Ca₂YC₆ (calcium yttrium carbide) (C2/m, #12), anion: C | DFT-r2SCAN | energy of hydrolysis to CH4 -3.57 eV per H₂O